Calculated properties

Within r²SCAN+rVV10, the band of the O-H stretch of weakly hydrogen-bonded OH bonded to Si (one mode per cell) at the reacting site before the step O-Ru(C5H5)* + H2O → O-Ru(OH)* + CpH (earlier: RuCp2 binds at O-H and loses Cp as CpH) on α-cristobalite SiO2(101) surface with 4.9 single silanol groups per nm² (cell area 1.6 nm²) (remark: such values missed their lab check in r2SCAN+rVV10) is found to have a vibrational frequency in the harmonic approximation of 3678 cm-1 and a ν̃_harm with H replaced by ²H of 2679 cm-1. Within GGA-PBEsol, the band of the bend of CH bonded to two C (the 9th highest in wavenumber of 9 such; one mode per cell) at the reacting site after the step N-H* + SiPh(OMe)3 → N-SiPh(OMe)2* + MeOH on β-Si3N4(0001) with 6.0 NH2/nm² and 6.0 NH/nm² (cell area 1.5 nm²) (remark: such values missed their lab check in r2SCAN+rVV10; the product may have lower forms) is found to have a vibrational frequency in the harmonic approximation of 695 cm-1. Within GGA-PBEsol, the band of the bend of OH bonded to two Hf (the 2nd highest in wavenumber of 4 such; 2 modes per cell) at the reacting site before the step O-H* + (O)2HfCl2* → (O)3HfCl* + HCl (earlier: HfCl4 binds at O-H and loses Cl as HCl, then the grafted group loses Cl as HCl to another O-H; one surface proton had also moved) on hydroxylated (001)-oriented monoclinic HfO2 surface with 7.6 × 10¹⁴ bridging OH/cm² (cell area 1.1 nm²) (remark: such values missed their lab check in r2SCAN+rVV10) is found to have an intensity-weighted mean harmonic frequency of 868 cm-1. Within GGA-PBEsol, the band of the Si-H stretch of SiH bonded to Ge and two Si (one mode per cell) beside the reacting site before the step Si2H6(g) → Si2H5* + H* (at two bonded surface atoms (bare Ge and bare Ge)) on otherwise H-covered Si(110) (1.3 nm² cell) is found to have a vibrational frequency in the harmonic approximation of 2061 cm-1. Within rev-vdW-DF2, the band of the Si-O stretch of O bonded to Ga and Si (mixed with the scissor of SiH2 bonded to two O; one mode per cell) at the reacting site after the step O-SiH3* + H2O → O-SiH2(OH)* + H2 (earlier: SiH3(NiPr2) binds at O-H and loses NiPr2 as HNiPr2) on amorphous InGaZnO4 with 6.9 OH per nm² (1.2 nm² cell) (remark: such values missed their lab check in r2SCAN+rVV10; one small patch, and a learned potential made the glass; the product may have lower forms) is found to have a vibrational frequency in the harmonic approximation of 955 cm-1.